Simulation summary

r²SCAN+rVV10 run on clean Mo(110), surface Mo atom (bonded to 10 Mo, and to Cl and Hf of the adsorbate; level with the adsorbate-free surface's top heavy atom; one of 2 alike) beside intact adsorbed HfCp2Cl2, areal coverage of 0.89 per square nanometer (remark: at best metastable, as a reacted form is lower) finished: shortest Mo–Mo bond = 2.59 angstrom, largest bond length d(Mo–Mo) = 3.18 angstrom, substrate–adsorbate bond distance d(Mo–Cl) = 2.51 angstrom, substrate–adsorbate bond distance d(Mo–Hf) = 3.22 angstrom